First-principles data

compound, space group, functional, remark, energy of mixing from CaSe and PbSe in the Fm-3m structure [meV/atom]
CaPbSe2, P4/mmm, r²SCAN, doubtful: it includes the strain energy of another functional's geometry, 10.15
PbCa3Se4, "Pm-3m, No. 221", vdW-DF-C09, doubtful, 13.15